formula & space group & functional & result \\
\hline
trigonal Hg$_2$GeI$_6$ & #164 & r2SCAN+D4 & volume per atom 36.9 Å³ per atom \\
Ba4Ni3O10 & Cmce & r2SCAN & volume per atom 13.7 Å³ per atom \\
orthorhombic Mg$_2$Zn$_7$Sn$_2$TeO$_{16}$ & #20 & r2SCAN & density 5.90 g/cm^3; decomposition energy (negative if stable) 13 meV/atom; crystal binding energy relative to isolated atoms 4.25 eV/atom \\
AgAlBe$_2$Te$_4$ & Pmn2$_1$ & r2SCAN+rVV10 & ΔE$_f$ -0.40 eV/atom \\